{"compound": "tetragonal IrRu3Y2Ge4", "space_group": "P-4m2, No. 115", "method": "DFT (r2SCAN)", "PDOS(EF) of yttrium 4d orbitals per eV per atom of Y": 0.58, "PDOS(EF) of ruthenium 4d orbitals per eV per atom of Ru": 0.54, "PDOS(EF) of iridium 5d orbitals per eV per atom of Ir": 0.25, "PDOS(EF) of germanium 4s orbitals per eV per atom of Ge": 0.027, "PDOS(EF) of germanium 4p orbitals per eV per atom of Ge": 0.15}